Calculated properties

- amorphous SiO2 with 4.1 OH per 100 Å² of surface, H2 adsorbed on a full inhibitor layer of octylphosphonic acid (bound by OctPO3H2 + OH* → PC8H18O3* + H2O; 4.1 per nm²), 1.45 nm² supercell: r2SCAN+rVV10 (remark: this method missed its lab check on layers' densities and losses; one patch of a glass that a learned potential made; the reference surface relaxed to a lower form; the slab has a lower form) molecular adsorption energy, E(surface + molecule) − E(surface) − E(molecule) -0.04 eV
- bare copper(111), reaction [C7H5O2]* + HfCl4 → Cl* + [C7H5O2]HfCl3* at a full inhibitor layer of benzoic acid (bound by PhCOOH → C7H5O2* + ½ H2; 5.4 per nm²), A = 1.48 nm², P = 10 Pa: transition-state theory on r2SCAN+rVV10 (remark: not checked against measurements; an inhibitor lifts off the surface, over an unknown barrier; from a constrained structure, not a true saddle; includes a rearrangement of the surface; the top may be a constrained point on the way into the layer; with estimated vibrations) activation energy of the reaction from the adsorbed state, from the local Arrhenius slope at 250 °C 1.78 eV, log10 A (s⁻¹), reaction from the adsorbed state, 250 °C 14.0, log10 k_fwd (k_fwd in s⁻¹, adsorbed reactant) at 250 °C -3.2, lg of the reactive collision probability at the surface at 250 °C -17.0
- bare ruthenium(0001), reaction Ru(EtCp)2 → C14H17Ru* + H* (by C-H scission; Ru(EtCp)2 = bis(ethylcyclopentadienyl)ruthenium) at a full inhibitor layer of butyl(dimethylamino)dimethylsilane (bound by SiMe2(nBu)(NMe2) → SiC8H20N* + ½ H2; 1.9 per nm²), less one molecule per cell,, 1.57 nm² supercell: r2SCAN+rVV10 (remark: not checked against measurements; an unconfirmed saddle; the inhibitors move aside, over an unknown barrier) transition-state energy relative to the separated reactants -0.16 eV, reaction barrier from the adsorbed state 0.73 eV, change in transition-state energy due to the inhibitor (inhibited − uninhibited, most favorable site on each) 2.13 eV
- amorphous HfO2 with 6.7 OH per 100 Å² of surface, inhibitor layer of FC6H4NH2 (bound by FC6H4NH2 + OH* → C6H5NF* + H2O), 1.19 nm² supercell: r2SCAN+rVV10 (remark: this method missed its lab check on layers' densities and losses; one patch of a glass that a learned potential made) stepwise reaction energy per added molecule for a coverage increase from 0 to 0.8 molecules/nm² 0.23 eV
- TiN(111) with a full monolayer of O at the next-layer N lattice sites and 1/3 ML H bonded to O, reaction O-H* + Mo(C6H6)2 → O-Mo(C6H6)(C6H6·H)*, 0.93 nm² supercell: r2SCAN+rVV10 (remark: this method missed its lab check on barriers; a lower path may exist; a structure isn't fully relaxed; the path was followed in a higher electronic state) transition-state energy relative to the separated reactants 0.94 eV
- F-terminated amorphous Al2O3 (7.2 F nm⁻²), reaction Hf(NMe2)4 → Hf(NMe2)3* + NMe2* (Hf(NMe2)4 = tetrakis(dimethylamido)hafnium) at a full inhibitor layer of aniline (bound by aniline → aniline*; 0.9 per nm²), A = 1.11 nm², P = 10 Pa: transition-state theory on ωB97M-V//r2SCAN+rVV10 (remark: not checked against measurements; from a constrained structure, not a true saddle; in the adsorbed product the ligand only bridges to the surface; no saddle was found; one patch of a glass that a learned potential made; the product can fall back, so it assumes a further step that takes 1 s; the slab has a lower form; with estimated vibrations) log10 of the net turnover frequency in s⁻¹ at 150 °C, neglecting competing reactions 3.9, log10 of the net turnover frequency in s⁻¹ at 250 °C, neglecting competing reactions 2.8, log10 of the net turnover frequency in s⁻¹ at 350 °C, neglecting competing reactions -0.4
- a-MoO3 with 4.1 OH/nm² (Mo native oxide model), reaction MoCl5 → MoCl4* + Cl* at a full inhibitor layer of butylphosphonic acid (bound by BuPO3H2 + OH* → PC4H10O3* + H2O; 3.4 per nm²), 1.46 nm² supercell: optB88-vdW//r2SCAN+rVV10 (remark: not checked against measurements; a lower path may exist; a structure isn't fully relaxed; from a constrained structure, not a true saddle; may be too low, as electrons probably enter the slab's coarsely sampled conduction band; one patch of a glass that a learned potential made) transition-state energy relative to the separated reactants -0.53 eV, reaction barrier from the adsorbed state 0.75 eV
- bare tungsten(110), (cyclopentadienyl)tris(dimethylamido)zirconium adsorbed on a full inhibitor layer of aniline (bound by aniline → C6H6N* + ½ H2; 2.7 per nm²), less one molecule per cell,, A = 1.48 nm², P = 10 Pa: transition-state theory on optB88-vdW//r2SCAN+rVV10 (remark: not checked against measurements; with estimated vibrations) base-10 logarithm of the equilibrium fractional coverage of the intact adsorbate at 250 °C, without reactions -5.5
- adsorbate-free (111) surface of CoSi2 whose outermost trilayer is Si-Co-Si, reaction Hf(NMe2)4 → C8H23HfN4* + H* (by C-H scission; Hf(NMe2)4 = tetrakis(dimethylamido)hafnium) at a full inhibitor layer of (dimethylamino)trimethylsilane (bound by SiMe3(NMe2) → SiC5H14N* + H*; 2.7 per nm²), A = 1.10 nm², P = 10 Pa: transition-state theory on rev-vdW-DF2//r2SCAN+rVV10 (remark: not checked against measurements; from a constrained structure, not a true saddle; with estimated vibrations) log10 k_fwd (k_fwd in s⁻¹, adsorbed reactant) at 250 °C -32.5
- bare TiC(100), reaction Ru(EtCp)2 → C14H17Ru* + H* (by C-H scission; Ru(EtCp)2 = bis(ethylcyclopentadienyl)ruthenium) at a full inhibitor layer of butanethiol (bound by BuSH → C4H9S* + H*; 2.5 per nm²), less one molecule per cell,, 1.21 nm² cell, gas at 10 Pa: transition-state theory on optB88-vdW//r2SCAN+rVV10 (remark: not checked against measurements; an unconfirmed saddle; the product can fall back, so it assumes a further step that takes 1 s; with estimated vibrations) log10 of the net turnover frequency in s⁻¹ at 150 °C, neglecting competing reactions -12.8, log10 of the net turnover frequency in s⁻¹ at 250 °C, neglecting competing reactions -12.0, log10 of the net turnover frequency in s⁻¹ at 350 °C, neglecting competing reactions -12.3
- bare cubic TaN(100), distorted, reaction [C2H6N]* + HfCl4 → Cl* + [C2H6N]HfCl3 at a full inhibitor layer of bis(dimethylamino)dimethylsilane (bound by SiMe2(NMe2)2 → SiC4H12N* + C2H6N*; 1.3 per nm²), 1.54 nm² supercell: optB88-vdW//r2SCAN+rVV10 (remark: not checked against measurements; in the adsorbed product the ligand only bridges to the surface; its electronic state is in doubt; the ideal slab's distortion is peculiar to this cell) reaction energy before product desorption, relative to the separated reactants -0.16 eV
- amorphous Si2N2O (1.7 NH2/nm², 3.4 OH/nm², 3.4 NH/nm²), reaction O-H* + Hf(OtBu)4 → O-Hf(OtBu)3* + tBuOH (Hf(OtBu)4 = tetrakis(tert-butoxo)hafnium), 1.18 nm² supercell: HSE06-D3(BJ)//r2SCAN+rVV10 (remark: not checked against measurements; its edge-sharing tetrahedra may be unusually reactive; one patch of a glass that a learned potential made; the slab has a lower form) reaction energy before product desorption, relative to the separated reactants -1.26 eV, overall energy change of reaction from isolated reactants to isolated products -1.12 eV, reaction energy from the separated reactants to the separated products, with the surface annealed -1.22 eV, product desorption energy 0.14 eV